Calculated properties

Calculations on TiSi2O6 [C2] with PET-MAD-S 1.6 (machine-learned potential) yield a volume per atom of 14.4 Å³/atom.
With MACE-MPA-0 (machine-learned potential), we obtain for BiP [P-6m2] a formation energy per atom of 0.24 eV atom⁻¹.
Calculations on BiSbSe4 [Cmcm] with r²SCAN yield a volume per atom of 35.0 Å³/atom.
With PET-OMat-S (machine-learned potential), we obtain for Nb3Ta4C7 [R3m] a lowest zone-center optical phonon frequency (negative if imaginary) of 63.77 cm^-1.
With PET-MAD-S 1.6 (machine-learned potential), we obtain for NbTiN2 [Pmm2] (on the lattice of TiWN2) a Hill shear modulus of 236.5 GPa, a Young's modulus (Voigt–Reuss–Hill average) of 563.5 GPa, a ν_H of 0.192, a longitudinal sound velocity v_l (polycrystalline) of 9.341 km s⁻¹, a polycrystalline transverse sound velocity of 5.770 km s⁻¹ and an elastic Debye temperature θ_D of 883.5 K.
Calculations on PbRuP2 [R3m] with PET-OMat-S (machine-learned potential) yield a lowest zone-center optical phonon frequency (negative if imaginary) of 41.46 cm^-1.
With PBEsol, we obtain for GaYS2H2 [Pmm2] a volume per atom of 13.7 Å³/atom.
With PBEsol, we obtain for cubic Laves phase Rh2Ca (at 5 GPa) a DOS near E_F (about ±0.2 eV) of 1.017 states/eV per atom.
With HSE06, we obtain for rock-salt lithium iodide a theoretical E_g^dir of 5.135 eV. Measurements on LiI (Fm-3m) find a band gap of 6.1 eV (rock salt, mostly low-temperature values).
With PBEsol, we obtain for Ni3RuGe4 [Pm] a shortest Ni–neighbor distance in the first coordination shell of 2.326 Å and a first-shell Ni bond distance (max.) of 2.885 Å.
With PBE+rVV10L, we obtain for a sheet of WMoTe4 (-1.2% biaxial strain in its plane) a hole eff. mass (directional harmonic avg.) of 0.583 m_e.
Calculations on HMnSe2 [Cmcm] with PBEsol yield a formation energy per atom of -0.21 eV atom⁻¹.
Calculations on ordered W0.5Mo0.5Al5 [P312] (+2.25% shear strain between [11-20] and [1-100]) with PBEsol yield a DOS near E_F (about ±0.4 eV) of 0.185 states/eV per atom, a ΔE vs. the undeformed cell of 2.376 meV/atom and a shearing stress (τ) of 2.209 GPa.
Calculations on BeGeCTe [I2_12_12_1] (-2.4% uniaxial strain along [100]) with PBEsol+D3(BJ) yield a DOS near E_F (about ±0.2 eV) of 0.147 states/eV per atom.
With PBEsol, we obtain for a two-dimensional (2D) nanosheet of GaIn2Sc3Se6Te3 (remark: doubtful) an electron affinity (EA) of 5.28 eV.
Calculations on KTlCl2 [P-3m1] with PBEsol (remark: without LO-TO splitting) yield a highest optical phonon frequency at Γ of 156 cm^-1.
With MACE-MPA-0+D3(BJ) (machine-learned potential), we obtain for Zn2MgO3 [Cm] (+2% biaxial strain in the (010) plane) a ΔE vs. the undeformed cell of 5.507 meV/atom and an average in-plane stress (σ_xx + σ_yy)/2 (tensile > 0) of 3.715 GPa.
Calculations on GeScSb3S7 [P3m1] (-3% uniaxial strain along [0001]) with rVV10 yield a mean transverse normal strain of 0.591 %.
Calculations on Cd3S2Se [I-4m2] with PBEsol yield a Hill shear modulus of 16.66 GPa, a Young's modulus (Voigt–Reuss–Hill average) of 45.64 GPa, a C11 of 86.67 GPa, a C12 of 36.71 GPa and a C13 of 51.99 GPa.
Calculations on HgZnSn2O6 [R3] (+2.4% biaxial strain in the (0001) plane) with optB88-vdW yield a volume per atom of 13.3 Å³/atom.
Calculations on KCoO2 [I-4] (+0.75% biaxial strain in the (001) plane) with PBEsol+U yield a maximum atom-resolved spin moment of 2.801 Bohr magnetons.
With optB88-vdW, we obtain for Pt3S2Se4 [P-3m1] (+0.75% uniaxial strain along [11-20]) (remark: doubtful) a DOS near E_F (about ±0.2 eV) of 0.164 states/eV per atom.
Calculations on AlGa6P2As5 [Cm] with PBE (remark: without LO-TO splitting) yield a highest optical phonon frequency at Γ of 402 cm^-1.
Calculations on Ti3Se4 [C2/m] (+4.5% shear strain between [001] and [010]) with PBEsol yield a DOS near E_F (about ±0.2 eV) of 0.844 states/eV per atom, a maximum atom-resolved spin moment of 0.000 Bohr magnetons, a ΔE vs. the undeformed cell of 5.965 meV/atom and a shearing stress (τ) of 2.270 GPa.
With AM05, we obtain for Sn2NiCu3Ag2 [Pm] (-2.4% biaxial strain in the (001) plane) a DOS near E_F (about ±0.2 eV) of 0.339 states/eV per atom.
Calculations on ZrHfSr3O7 [I4mm] with PBEsol yield a lattice parameter a of 4.105 Å, a unit-cell parameter c of 20.82 Å, a ρ of 6.101 g/cc and a mean nearest-neighbour distance of 2.182 Å.
Calculations on TaNb3Si2C6 [P3m1] with r²SCAN yield a formation energy per atom of -0.09 eV atom⁻¹.
Calculations on CoPtNi2Si4 [Pm] (-1% biaxial strain in the (001) plane) with r²SCAN yield a lattice parameter a of 5.135 Å, a unit-cell parameter b of 3.350 Å, a unit-cell parameter c of 5.789 Å, a ρ of 8.068 g/cc, a mean nearest-neighbour distance of 2.280 Å and a shortest Si–neighbor distance in the first coordination shell of 2.213 Å.
Calculations on calcium lanthanum sulfide [I-42d] with PBEsol yield a hole eff. mass (directional harmonic avg.) of 0.797 m_e.
Calculations on ordered Cd0.5Zn0.5Se0.5Te0.5 [R3m] (-1.2% biaxial strain in the (10-10) plane) with LDA yield a ΔE vs. the undeformed cell of 2.067 meV/atom and an average in-plane stress (σ_xx + σ_yy)/2 (tensile > 0) of -1.038 GPa.
Calculations on ordered Cd0.5Hg0.25Zn0.25S [P3m1] (P3m1 order with 30% unlike pairs) with Stillinger-Weber (force field) yield a bulk modulus B of 73 GPa.
Calculations on BaAg2ZrTe4 [Cmm2] (+1% uniaxial strain along [100]) with PBE yield a lowest zone-center optical phonon frequency (negative if imaginary) of 24.52 cm^-1.